Simulation summary

With mBEEF, we obtain for the CaHfV2O8(100) surface in I-4m2 (10.5 Å film) a conduction band minimum below the vacuum level of 4.98 eV.